Sb6S2Te7 (space group No. 2)
functional: rVV10
unit-cell parameter a: 4.303 angstrom
lattice parameter b: 10.47 angstrom
c-axis length: 11.32 angstrom